DFT results

compound & space group & system & functional & remark & result \\
\hline
the reaction CH3CHCH2* → CH3CHCH* + H* on Ru(0001) & - & - & rev-vdW-DF2 & this method missed its lab check & activation barrier from the adsorbed reactant 0.24 eV; energy of the transition state relative to the gas-phase reactant -1.21 eV \\
amorphous InGaZnO4 (cooled at 3 K/ps) & - & O atom (bonded to 1 In, 1 Ga and 1 Zn at 1.83 to 2.06 Å), defect-free, quenched sample 3 & LAK on r2SCAN geometries & such values missed their lab check; a learned potential made the glass & quadrupole coupling C_Q of ¹⁷O 4.42 MHz \\
cubic SrTiO3 & - & interstitial tungsten atom (W_i) & DD-RSH-CAM & a lower state may be missing; spin-orbit coupling matters here, and is left out; less sure for a partly filled d or f shell; this method missed its lab check & transition level above valence band (+3/+1) 3.50 eV; transition level below conduction band (+3/+1) 0.77 eV; transition level above valence band (+1/0) 3.93 eV; transition level below conduction band (+1/0) 0.34 eV \\
clean (110) facet of W & - & (cyclopentadienyl)trimethoxohafnium adsorbed on a full inhibitor layer of butanethiol (bound by BuSH → C4H9* + S* + ½ H2; 2.7 per nm²), A = 1.48 nm², P = 10 Pa & transition-state theory on r2SCAN+rVV10 & not checked against measurements; with estimated vibrations & log10 of the equilibrium fractional coverage by the intact molecule, ignoring reactions (250 °C) -6.7 \\
layered hexagonal (held flat) AlN with Ca on 8.33% of the cation sites and Si on 8.33% of the cation sites & - & clamped to the wurtzite phase's (0001) plane at +2% biaxial strain, one quasi-random Al40Ca4Si4N48 cell & DFT (LDA) & not checked against measurements & energy relative to the wurtzite film 277.2 meV per formula unit \\
the second transition state in the aqueous cleavage of the Ti-O bond of Ti(OH)3-OTi(OH)3 (a cluster model of TiO2) by two HF & - & 3 further explicit waters, etchant at 1 mol/L, its parts already together, a path on which the metal first binds the new group; at this point: 2 H transfers & ωB97M-V/SMD//B3LYP-D4 & - & Ti-O Wiberg bond order (bond to the leaving group) 0.85; intrinsic atomic orbital charge on the central Ti 1.51 e; intrinsic atomic orbital charge on the leaving O -0.74 e \\
amorphous Ta2O5 film surface with an areal OH density of 4.7/nm² & - & reaction Ru(EtCp)2 → Ru(EtCp)* + EtCp* (Ru(EtCp)2 = bis(ethylcyclopentadienyl)ruthenium), lateral cell area: 1.27 nm² & ωB97M-V//r2SCAN+rVV10 & r2SCAN+rVV10 missed its lab check on barriers; a lower path may exist; one patch of a glass that a learned potential made; the slab has a lower form & activation barrier (from the adsorbed state) 3.09 eV; transition-state energy (relative to the separated reactants) 1.61 eV \\
zinc-blende ZnSe & - & substitutional beryllium impurity at the zinc site (Be_Zn), with 1 × 10²⁰ cm⁻³ of charge-neutral defects & r2SCAN + T-matrix and Boltzmann transport & this method missed its lab check; a lower structure may have been missed; this charge state may not be the stable one & lattice thermal conductivity at 200 K 23.5 W/(m K); lattice thermal conductivity at 400 K 11.4 W/(m K); lattice thermal conductivity at 600 K 7.29 W/(m K) \\
layer of Br adatoms on the (111) surface of Mo & - & simulation cell of 1.2 nm² in the surface plane & r2SCAN+rVV10//rev-vdW-DF2 & the surface itself rearranges; at best metastable in rev-vdW-DF2 & mean formation energy per adsorbate (11.6 per nm², against Br2(g)) -2.07 eV \\
4 ML WS2 film with an AbA-CaC-AbA-BcB stacking pattern & - & site order: bottom to top, uppercase = anion & r2SCAN+rVV10 & not checked against measurements & valence band maximum relative to the vacuum above (at Γ) -5.412 eV; share of the valence band maximum on layer 1 from the bottom 8 %; share of the valence band maximum on layer 2 from the bottom 31 %; share of the valence band maximum on layer 3 from the bottom 44 %; share of the valence band maximum on layer 4 from the bottom 16 %; conduction band minimum relative to the vacuum above (at 0.53 of the way from Γ to K) -4.110 eV \\
Au3In & Pmmn & averaged over orientations, single crystal with fully diffuse surfaces, with the a axis shorter than b & RPBE + a Boltzmann size-effect model & not checked against measurements; its bulk resistivity comes from a calculation that missed its lab check & square-wire resistivity at 295 K (5 nm wide) 33.1 μΩ cm; square-wire resistivity at 295 K (10 nm wide) 23.2 μΩ cm; square-wire resistivity at 295 K (20 nm wide) 18.2 μΩ cm; square-wire resistivity at 295 K (50 nm wide) 15.4 μΩ cm \\
gas-phase reaction GaH2(OMe) → GaH3 + HCHO & - & - & PBE0-D3(BJ) & not checked against measurements; the saddle lies below the separated products & activation enthalpy at 298 K (one step) 141.8 kJ/mol; activation entropy at 298 K and 1 bar (one step) -5 J/(mol K) \\
cubic (B1) Al0.67Sc0.33N with 18.8% Zn on the cation sublattice and 6.25% compensating vacancies on the N sublattice & - & zero stress, one Al23Sc16Zn9N45 special quasirandom structure (SQS) & DFT (r2SCAN) & not checked against measurements & lattice constant a 4.277 Å \\
4H-SiC & #186 & phosphorus–fluorine complex (P_Si–F_C), 4H polytype, charge +1, spin 1/2, on the hexagonal site of Si and the quasi-cubic site of C, about C1 symmetry, nucleus: F with 2 Si at 1.77 Å, part of the defect, 2.58 Å from the atom with the most spin & hybrid DFT (HSE06) & in a test radical the isotropic part was over 25% off the all-electron value & principal ¹⁹F hyperfine value (smallest in size) 389 MHz; principal ¹⁹F hyperfine value (middle in size) 402 MHz; principal ¹⁹F hyperfine value (largest in size) 519 MHz; core-polarization part of the isotropic ¹⁹F hyperfine coupling -21.5 MHz \\
o-HfO2 & #29 & vacancy–magnesium complex (V_O–Mg_Hf), ground-state structure at each charge state q & DFT (r2SCAN) & not checked against measurements & lowest principal value of the elastic dipole (positive if it expands the crystal) (charge -2, Fermi level at the valence band top) -5.0 eV; middle principal value of the elastic dipole (positive if it expands the crystal) (charge -2, Fermi level at the valence band top) -2.2 eV; highest principal value of the elastic dipole (positive if it expands the crystal) (charge -2, Fermi level at the valence band top) 4.1 eV \\
YRh3Si2 & #74 & r²SCAN geometry, c < a < b setting & r2SCAN + SOC & - & ballistic conductance per area (across the (111) plane) 0.204 ×10¹⁵ S/m² \\
Pca2_1 ZrO2(001) ferroelectric capacitor with WSi2(110) top and bottom electrodes in short circuit & - & 8 cation planes thick, tetragonal WSi2 strained to fit the film, abrupt single-domain model, polarization counted from cubic fluorite & RPBE on r2SCAN+rVV10 geometries & the same calculation in HSE06 missed its lab check; the electrode is strained by up to 7.2% & electron barrier (interface that the polarization points away from) 1.18 eV; electron barrier (interface that the polarization points toward) 1.83 eV; hole barrier (interface that the polarization points away from) 2.78 eV; hole barrier (interface that the polarization points toward) 2.14 eV \\
one added water molecule (whole or as two hydroxyls) in amorphous In-Ga-Zn oxide (In:Ga:Zn = 1:3:6) & - & at a site beside a void where it rests at charge 0 as two hydroxyls, with O bonded to Zn at 1.96 Å, Zn at 2.01 Å, Zn at 2.08 Å, and O bonded to Zn at 1.96 Å, Zn at 1.97 Å, Fermi level at the conduction band minimum, against water vapour & HSE06 (relaxed in HSE06) & a learned potential made the glass; not checked against measurements, and a related check on crystals missed; without dispersion; one site in one model & formation energy (charge 0) -1.25 eV \\
amorphous Si3N4 with 4.3 NH2 and 4.3 NH per 100 Å² of surface & - & reaction N-H* + SiMe3Cl → N-SiMe3* + HCl (SiMe3Cl = chlorotrimethylsilane), A = 1.16 nm², P = 10 Pa & transition-state theory on ωB97M-V//r2SCAN+rVV10 & r2SCAN+rVV10 missed its lab check on sticking probabilities; its edge-sharing tetrahedra may be unusually reactive; one patch of a glass that a learned potential made; the slab has a lower form & Arrhenius activation energy of the reaction from the adsorbed state (250 °C) 1.07 eV; log10 of the rate constant of the reaction from the adsorbed state in s⁻¹ (250 °C) 0.1; log10 of the reaction probability per collision (250 °C) -11.2 \\
(2×1)-reconstructed Ge(100) surface with each dimer atom capped by a single H & - & band of the Ge-H stretch of GeH bonded to three Ge (5 modes per cell) at the reacting site before the step Ge-H* + Hf(NEtMe)4 → Ge-Hf(NEtMe)3* + HNEtMe, lateral cell size 1.3 nm² & DFT-PBEsol & - & harmonic wavenumber (intensity-weighted mean) 1998 cm-1 \\
gas-phase reaction AlH2(iPr) → AlH2 + iPr & - & - & PBE0-D3(BJ) & not checked against measurements & bond dissociation enthalpy at 298 K 279.3 kJ/mol; reaction entropy at 298 K and 1 bar 164 J/(mol K) \\
α-cristobalite SiO2(101) slab with single (Q3) silanols at a coverage of 4.9 nm⁻² & - & surface O atom (bonded to Si, and to Si of the adsorbate; 0.1 Å above the adsorbate-free surface's top heavy atom) beside the adsorbed product of the step O-H* + SiHCl3 → O-SiHCl2* + HCl, coverage 0.61 × 10¹⁴ cm⁻² & r2SCAN on r2SCAN+rVV10 geometries & the product may have lower forms & Bader charge of O (ground state) -1.62 e; Bader charge of O (with the core hole, counting its charge) -0.91 e \\
bare Cu(111) & - & reaction AlMe2(OiPr) → C5H12AlO* + H* (by C-H scission; AlMe2(OiPr) = isopropoxodimethylaluminium) at a full inhibitor layer of acetylacetone (enol) (bound by Hacac → C5H7O2* + ½ H2; 2.7 per nm²), 1.48 nm² cell, gas at 10 Pa & transition-state theory on optB88-vdW//r2SCAN+rVV10 & not checked against measurements; the inhibitors move aside, over an unknown barrier; with estimated vibrations & log10 of the net rate per site in s⁻¹, ignoring competing reactions (150 °C) -13.4; log10 of the net rate per site in s⁻¹, ignoring competing reactions (250 °C) -8.6; log10 of the net rate per site in s⁻¹, ignoring competing reactions (350 °C) -7.2 \\
HBr(ads) on Si0.5Ge0.5(100)-(2×1)-Cl, with two Cl per dimer, one on each atom & - & non-dissociative adsorption, θ = 0.82 nm⁻² & HSE06-D3//r2SCAN+rVV10 & not checked against measurements; one random arrangement of the alloy & adsorption energy (negative if bound) -0.19 eV \\
a 2-atom Bi cluster on bare θ-TaN(0001), ending in Ta & - & lowest form found, unreacted with the surface & r2SCAN+rVV10 & this method missed its lab check; the program warned about an electronic state; the slab's magnetism may be an artefact; a cluster changed between flat and heaped in this method & binding energy per atom against isolated adatoms (positive if bound) -0.16 eV; energy to detach one atom as an isolated adatom -0.32 eV; binding energy per atom against free atoms (positive if bound) 4.52 eV \\
gaseous GeCl2(OH) & - & name: dichloro(hydroxo)germanium & ωB97X-D3(BJ) & - & shortest Ge-Cl distance (center to ligand) 2.140 Å; longest Ge-Cl distance (center to ligand) 2.158 Å; Ge-O distance 1.769 Å; Cl-Ge-Cl angle 110 degrees; smallest Cl-Ge-O angle 105 degrees; largest Cl-Ge-O angle 108 degrees \\
Pd substituting for one Si atom at a depth of 4.4 Å in Si-terminated tetragonal MoSi2(112) & - & - & RPBE on rescaled rev-vdW-DF2 geometries & the same calculation in rev-vdW-DF2 missed its lab check on pure metals & substitution energy (Pd taken from solid Pd, Si returned to solid Si) 2.21 eV \\
beta-Ga2O3 & C2/m & vacancy of O next to a vacancy of O, charge +2, on the O site with 3 Ga at 1.84 to 1.94 Å & DFT (r2SCAN) & such values missed their lab check & initial-state O 1s binding-energy shift from the perfect crystal (one atom 3.7 Å from the defect's centre, the higher in value of 2 sorts there) 0.94 eV; initial-state O 1s binding-energy shift from the perfect crystal (one atom 4.2 Å from the defect's centre) 0.74 eV; initial-state O 1s binding-energy shift from the perfect crystal (one atom 4.3 Å from the defect's centre) 0.69 eV \\
the reaction HF* → F* + H* on Al/Ir-terminated IrAl(110) & - & - & RPBE//rev-vdW-DF2 & not checked against measurements & reaction energy (each species adsorbed separately) -0.94 eV \\
Gd-for-Zr substitution at the (010)-plane 180° ferroelectric domain wall in o-phase (Pca2_1) ZrO2 & - & tetragonal order parameter of opposite sign on the two sides, polar layers in registry, local Pbca stacking, charge q = -1, defect at (0, 0, 0) referred to the nonpolar parent cell, 54 Å² of wall per defect, wall moves by O shifting across the cation plane & HSE06 on r2SCAN+rVV10 geometries & not checked against measurements & barrier for the same area of wall without the defect 0.768 eV \\
orthorhombic Hf0.5Zr0.5O2 MIM structure with W(001) electrodes & - & model's only W atom bonded to seven W and two O in the electrode in a stack & PBEsol on r2SCAN geometries & atoms' shifts narrowly missed their lab check; one small model of the interface & initial-state W 4f binding-energy shift (relative to the mean line inside the electrode) 0.41 eV \\
the reaction CNH2* → NH2* + C* on Ni/Si-terminated NiSi(111) & - & - & RPBE//rev-vdW-DF2 & - & activation barrier from the adsorbed reactant 0.79 eV \\